We ran r2SCAN+rVV10 on C16H18AuCl2NO2 (P-1, No. 2) and found that its average Bader volume of N is 11.6 Å^3, its average Bader volume of H is 6.5 Å^3, its average Bader volume of Au is 20.6 Å^3, its average Bader volume of C is 9.8 Å^3, its average Bader volume of O is 16.2 Å^3 and its average Bader volume of Cl is 30.4 Å^3.
We ran r2SCAN+rVV10 on LaTh3Bi4 (Cmmm, No. 65) and found that its average Bader volume of La is 24.8 Å^3, its average Bader volume of Th is 26.9 Å^3 and its average Bader volume of Bi is 42.1 Å^3.
We ran r2SCAN on La8PtAu2 (C2/m, No. 12) and found that its average Bader volume of La is 28.8 Å^3, its average Bader volume of Pt is 37.1 Å^3 and its average Bader volume of Au is 36.1 Å^3.
We ran r2SCAN on YRhPdGe2 (P4/nmm, No. 129) and found that its average Bader volume of Y is 15.7 Å^3, its average Bader volume of Rh is 19.0 Å^3, its average Bader volume of Pd is 21.0 Å^3 and its average Bader volume of Ge is 16.9 Å^3.
We ran r2SCAN on MgNi6Al3 (P2_1/m, No. 11) and found that its average Bader volume of Mg is 5.2 Å^3, its average Bader volume of Ni is 16.1 Å^3 and its average Bader volume of Al is 5.4 Å^3.
We ran r2SCAN+U on Na3Sr2MoO6 (C2/m, No. 12) and found that its average Bader volume of Na is 8.8 Å^3, its average Bader volume of Sr is 16.6 Å^3, its average Bader volume of Mo is 9.7 Å^3 and its average Bader volume of O is 16.7 Å^3.
When RbAc5Te8 (I-4) is calculated with r2SCAN+rVV10, the average Bader volume of Rb is 25.1 Å^3, the average Bader volume of Ac is 26.9 Å^3 and the average Bader volume of Te is 43.2 Å^3.
We ran r2SCAN on Mn2Au8Al (C2/m, No. 12) and found that its average Bader volume of Mn is 11.2 Å^3, its average Bader volume of Au is 19.4 Å^3 and its average Bader volume of Al is 7.9 Å^3.
We ran r2SCAN on Zr4BTe4 (C2/m, No. 12) and found that its average Bader volume of Zr is 15.2 Å^3, its average Bader volume of B is 19.1 Å^3 and its average Bader volume of Te is 35.6 Å^3.
When CaCoGe3 (Cmmm, No. 65) is calculated with r2SCAN, the average Bader volume of Ca is 13.4 Å^3, the average Bader volume of Co is 15.0 Å^3 and the average Bader volume of Ge is 21.3 Å^3.
When MnNbTe5 (P2_1/m, No. 11) is calculated with r2SCAN+rVV10, the average Bader volume of Mn is 12.6 Å^3, the average Bader volume of Nb is 14.9 Å^3 and the average Bader volume of Te is 33.5 Å^3.
When CaBiRh2O6 (R3, No. 146) is calculated with r2SCAN, the average Bader volume of Ca is 11.6 Å^3, the average Bader volume of Bi is 16.2 Å^3, the average Bader volume of Rh is 11.6 Å^3 and the average Bader volume of O is 11.3 Å^3.
When BiCdO3 (R3, No. 146) is calculated with r2SCAN, the average Bader volume of Bi is 15.7 Å^3, the average Bader volume of Cd is 15.1 Å^3 and the average Bader volume of O is 13.7 Å^3.
We ran r2SCAN on BaAgAu (P-6m2, No. 187) and found that its average Bader volume of Ba is 27.6 Å^3, its average Bader volume of Ag is 27.2 Å^3 and its average Bader volume of Au is 32.0 Å^3.
We ran r2SCAN on CoNiZn2 (P4/mmm, No. 123) and found that its average Bader volume of Co is 12.3 Å^3, its average Bader volume of Ni is 12.0 Å^3 and its average Bader volume of Zn is 11.6 Å^3.
When Sr2MgMoO6 (C2/m) is calculated with r2SCAN, the average Bader volume of Sr is 15.8 Å^3, the average Bader volume of Mg is 4.4 Å^3, the average Bader volume of Mo is 8.2 Å^3 and the average Bader volume of O is 13.2 Å^3.
When Mg3AsN (R-3c, No. 167) is calculated with r2SCAN, the average Bader volume of Mg is 5.6 Å^3, the average Bader volume of As is 38.2 Å^3 and the average Bader volume of N is 19.5 Å^3.
When Hf2CuSi2 (C2/m, No. 12) is calculated with r2SCAN, the average Bader volume of Hf is 14.5 Å^3, the average Bader volume of Cu is 13.9 Å^3 and the average Bader volume of Si is 18.0 Å^3.
We ran r2SCAN+rVV10 on K3BiSe3 (P2_13, No. 198) and found that its average Bader volume of K is 21.8 Å^3, its average Bader volume of Bi is 32.7 Å^3 and its average Bader volume of Se is 43.0 Å^3.
We ran r2SCAN on ZrRuB4 (Pbam, No. 55) and found that its average Bader volume of Zr is 11.8 Å^3, its average Bader volume of Ru is 13.4 Å^3 and its average Bader volume of B is 8.0 Å^3.
When Rb3BiCd2O6 (C2/m, No. 12) is calculated with r2SCAN, the average Bader volume of Rb is 22.0 Å^3, the average Bader volume of Bi is 13.3 Å^3, the average Bader volume of Cd is 15.4 Å^3 and the average Bader volume of O is 14.3 Å^3.
We ran r2SCAN on Ta3Nb4Sn (P4/mmm, No. 123) and found that its average Bader volume of Ta is 18.8 Å^3, its average Bader volume of Nb is 17.2 Å^3 and its average Bader volume of Sn is 22.3 Å^3.
When ScMg2Pd2Zn2 (C2/m) is calculated with r2SCAN, the average Bader volume of Sc is 10.9 Å^3, the average Bader volume of Mg is 6.1 Å^3, the average Bader volume of Pd is 26.0 Å^3 and the average Bader volume of Zn is 20.7 Å^3.
We ran r2SCAN+rVV10 on Ba3P2 (P-3m1, No. 164) and found that its average Bader volume of Ba is 29.8 Å^3 and its average Bader volume of P is 43.3 Å^3.
When Ag2As3 (C2/m) is calculated with r2SCAN, the average Bader volume of Ag is 23.1 Å^3 and the average Bader volume of As is 22.9 Å^3.
When Sr8PdAu2 (C2/m, No. 12) is calculated with r2SCAN, the average Bader volume of Sr is 34.2 Å^3, the average Bader volume of Pd is 62.3 Å^3 and the average Bader volume of Au is 64.3 Å^3.
We ran r2SCAN+rVV10 on C8H5BrCl3N3 (P21/m) and found that its average Bader volume of C is 8.8 Å^3, its average Bader volume of H is 6.4 Å^3, its average Bader volume of N is 13.0 Å^3, its average Bader volume of Br is 33.4 Å^3 and its average Bader volume of Cl is 29.3 Å^3.
We ran r2SCAN on ErPdSi (Pmmn, No. 59) and found that its average Bader volume of Er is 15.1 Å^3, its average Bader volume of Pd is 21.2 Å^3 and its average Bader volume of Si is 18.3 Å^3.
We ran r2SCAN+rVV10 on TiOS (P2_1/m, No. 11) and found that its average Bader volume of Ti is 7.9 Å^3, its average Bader volume of O is 13.8 Å^3 and its average Bader volume of S is 27.6 Å^3.
When CuSbF6 (P-31c, No. 163) is calculated with r2SCAN, the average Bader volume of Cu is 11.2 Å^3, the average Bader volume of Sb is 9.0 Å^3 and the average Bader volume of F is 15.1 Å^3.
We ran r2SCAN on Cs3Sr2F7 (I4/mmm) and found that its average Bader volume of Cs is 37.2 Å^3, its average Bader volume of Sr is 16.3 Å^3 and its average Bader volume of F is 18.2 Å^3.
We ran r2SCAN on CaPd4Si3 (P4/mmm) and found that its average Bader volume of Ca is 12.8 Å^3, its average Bader volume of Pd is 18.9 Å^3 and its average Bader volume of Si is 14.6 Å^3.